DFT results

DFT-r2SCAN gives a Zn atom (bonded to 4 O; 3.95 Å from the defect) at an O vacancy holding two H (charge 0; as two H on metals; the missing O was bonded to 2 Ga and 2 Zn; nearest metals Ga at 1.8 Å, Zn at 2.1 Å, Ga at 2.7 Å, Zn at 2.7 Å and Zn at 3.6 Å) in a-InGaZnO₄ at a low density of 5.24 g/cm³ (remark: not checked against measurements; a learned potential made the glass; includes a lasting rearrangement of the glass; with the core hole its sign may differ) an initial-state zinc 1s core-electron binding energy minus its mean value in the film without defects of 0.11 eV and an initial-state Zn 1s core-level binding energy shift relative to the same atom in the defect-free structure of -0.17 eV.
ωB97M-V//r2SCAN+rVV10 gives the etch step (*NH)(*O)2SiF + HF(g) + HF(g) → (*O)2SiF2···*NH2 + HF(g) (HF adding across the Si-N back bond, with a second HF as the proton's relay; NH in place of one of the site's O neighbours) on α-cristobalite SiO₂(101) with 4.9 Q3 silanols per nm² (1.63 nm² surface cell) (remark: r2SCAN+rVV10 missed its lab check on barriers) an energy barrier from the adsorbed state of 0.56 eV, an apparent activation barrier relative to the separated reactants of -0.34 eV and a reverse reaction barrier with the products still adsorbed of 0.40 eV.
HSE06 on r2SCAN geometries gives slip by 1/2[11̄0] on the (111) plane in indium monoantimonide (InSb) in F4̄3m (shuffle-type slip plane) (remark: not checked against measurements; the cell has little or no gap) an unstable SFE with both in-plane and out-of-plane relaxation of 721 mJ/m².
r2SCAN+rVV10 gives the etch step *WO2 + *Cl → WO2Cl(g) (the W is an adatom, and takes Cl from the terrace) on W(110) with 0.9×10¹⁴ Cl/cm² on its terrace (1.13 nm² surface cell) a change in zero-point energy from initial state to transition state of -0.02 eV.
DFT-PBEsol gives the band of the Ru-S stretch of S bonded to C and three Ru (the lower in wavenumber of 2 such; one mode per cell) at the reacting site after the step EtSH → SEt* + H* (EtSH dissociates at a bond to H) on pristine Ru(0001) slab (cell area 1.0 nm²) (remark: the product may have lower forms) a d_avg of the bonds involved in the stretching mode of 2.273 Å.
r2SCAN on HSE06 geometries gives a Fe-on-Hf substitution (Fe_Hf) in monoclinic hafnium(IV) oxide (charge -2, spin 2, about C1 symmetry, nucleus: O with 3 Hf at 2.08 to 2.19 Å and 1 Fe at 2.31 Å, 2.31 Å from the atom with the most spin) a C_Q(¹⁷O) of 0.47 MHz and a Voronoi atomic spin population ρ of 0.032 electrons.
r2SCAN on PBEsol geometries predicts that randomly placed Rh atoms on Si sites in Rh2Si in Pnma (6.2 per 100 lattice sites, or 19% of the Si sites) (remark: the perfect host distorts too) has an approx. Si share of PDOS(E_F) of 0.0 % and an approx. Rh share of PDOS(E_F) of 100 %.
ωB97M-V//r2SCAN+rVV10 predicts that (cyclopentadienyl)trimethoxohafnium adsorbed on a full inhibitor layer of acetic acid (bound by AcOH + NH2* → C2H3O2* + NH3; 4.3 per nm²) on non-crystalline Si₃N₄ with 4.3 surface NH₂ and 4.3 surface NH per square nanometer (1.16 nm² supercell) (remark: not checked against measurements; one patch of a glass that a learned potential made; the slab has a lower form) has a molecular E_ads, negative for exothermic adsorption of -0.97 eV.
r2SCAN (VASP) gives substitutional B on the Ga sublattice at an anti-phase boundary on (110) in gallium monophosphide (GaP) in F4̄3m (laterally displaced from the ideal structure, net charge 0 e (e > 0)) (remark: not checked against measurements; the reference site may not be converged) an E_seg at the site nearest the fault plane, negative for binding of -0.201 eV.
DD-r2SCAN gives an O substitutional (O_Si) in elemental silicon (Si) (lowest-energy configuration for each charge state) an algebraically smallest eigenvalue of P_ij, the elastic dipole tensor, in the +1 charge state with E_F at the valence-band edge (positive if the crystal expands) of -11.5 eV, an intermediate principal value of the elastic dipole tensor (positive = expansive) for charge state +1, Fermi level at the VBM of -0.7 eV and a largest elastic dipole eigenvalue at charge +1, Fermi energy at the valence-band maximum (positive if the lattice expands) of 3.3 eV.
r2SCAN+rVV10 gives a free-standing (001) slab of polar orthorhombic (Pca21) ZrO₂ with 8 cation layers ([001] polar axis, 1×2 in-plane supercell, 1 extra O²⁻ on the positive surface and 1 missing from the negative surface per 53 Å²) (remark: not checked against measurements) a Δd_7,8/d_bulk (cation layers counted from the positive-polarization face) of 1.0 %.
PBE0-D3(BJ)//ωB97X-D3(BJ) predicts that the product complex of the gas-phase ligand exchange NiCp2 + AlCl3 → NiCpCl + AlCpCl2 (multiplicity = 3) (remark: not checked against measurements) has a H(298 K) − ΣH(free reactants, 298 K) of -68.5 kJ/mol.
harmonic transition-state theory on optB88-vdW//rev-vdW-DF2 gives the elementary step MoBr₄* + Al* → MoBr₃* + AlBr* on Mo(110) (remark: the same calculation in rev-vdW-DF2 missed its lab check on barriers; close to its periodic image, so may depend on the cell's size; a reactant or product has no intact minimum; further bonds break past the saddle) a log10 of the forward rate constant in s⁻¹ at 200 °C, per site at unit coverages of 8.4, a log10 of the forward rate constant in s⁻¹ at 300 °C, per site at unit coverages of 9.2 and a log10 of the forward rate constant in s⁻¹ at 400 °C, per site at unit coverages of 9.7.
HSE06 on r2SCAN geometries predicts that an O atom (bonded to 3 In and 1 Zn; 3.72 Å from the defect) at interstitial H (charge +1; as a hydroxyl; nearest metals In at 2.6 Å, In at 2.6 Å, In at 3.0 Å, Ga at 3.2 Å and In at 3.8 Å) in a-In–Ga–Zn–O with cation ratio In:Ga:Zn = 3:1:1 (remark: such values missed their lab check; a learned potential made the glass) has a nuclear quadrupole coupling constant C_Q of ¹⁷O of -2.08 MHz.
HSE06-D3//r2SCAN+rVV10 predicts that InMe3 adsorbed on Si0.5Ge0.5(100)-(2×1), with one Cl on each dimer atom (coverage 0.82 per nm², intact) (remark: not checked against measurements; partly dissociated, with a bond stretched by over 18%; one random arrangement of the alloy; at best metastable, as a reacted form is lower in r2SCAN+rVV10; a bond of the surface opens) has an adsorption energy, negative when adsorption is favourable of -0.55 eV.
rev-vdW-DF2 predicts that Mg substituting for one Al atom at a depth of 4.2 Å in Al/Ni-terminated NiAl(110) has a Δz of Mg from the topmost clean-surface atoms (positive outward) of -4.15 Å, an off-site relaxation distance of magnesium of 0.02 Å, a nearest Mg–Ni separation of 2.56 Å, a nearest Mg–Al separation of 2.87 Å, a Bader effective charge of Mg of 1.50 e and a maximal displacement magnitude among host atoms of 0.09 Å.
DFT-r2SCAN predicts that a free-standing 1.17 nm thick (001) film of MoSi2 in I4/mmm (9 atomic layers, both faces Si-terminated and cut 1.29 Å above the next Mo layer, with 9.7 H atoms/nm² adsorbed in an ordered layer on the top face) has a H height above the topmost atom of the film of 1.49 Å and a shortest H(ads)–Si interatomic distance of 1.49 Å.
harmonic transition-state theory on r2SCAN+rVV10//rev-vdW-DF2 gives *Ni(PF₃) → *Ni + *PF₃ on NiSi(111), Ni/Si-terminated (remark: the same calculation in rev-vdW-DF2 missed its lab check on barriers) a log10 k_fwd (s⁻¹) at 200 °C of 1.7, a log10 k_fwd (s⁻¹) at 300 °C of 3.6, a log10 k_fwd (s⁻¹) at 400 °C of 4.9 and a log10 of the reverse rate constant in s⁻¹ at 300 °C, per site at unit coverages of 11.3.
harmonic transition-state theory on optB88-vdW//rev-vdW-DF2 predicts that the surface reaction CH₂NH₂* → CH₂NH* + H* on the Si-terminated PtSi(011) surface (axes b < a < c) (remark: the same calculation in rev-vdW-DF2 missed its lab check on barriers) has a log10 k_fwd (s⁻¹) at 200 °C of 4.4, a log10 k_fwd (s⁻¹) at 300 °C of 5.9, a log10 k_fwd (s⁻¹) at 400 °C of 6.9 and a log10 of the reverse rate constant in s⁻¹ at 300 °C, per site at unit coverages of 0.1.
r2SCAN with HSE06 band edges gives an interstitial Co atom (Coᵢ) in 4H-carborundum (remark: a lower state may be missing; a charge may not be stable) an upper limit of the stable charge-state range of 3 e.
rev-vdW-DF2//r2SCAN+rVV10 predicts that the reaction Mo(cht)(CO)2* + H2 → Mo(cht)(CO)(H2)* + CO on amorphous Al2O3 with 7.2 OH per nm², carrying the product of Mo(cht)(CO)3 → Mo(cht)(CO)2* + CO (1.11 nm² supercell) (remark: not checked against measurements; one patch of a glass that a learned potential made; the slab has a lower form) has a reaction energy with the products still adsorbed, referenced to the separated reactants of 1.13 eV, a reaction energy from the separated reactants to the separated products of 1.34 eV and a byproduct desorption energy, E_des of 0.22 eV.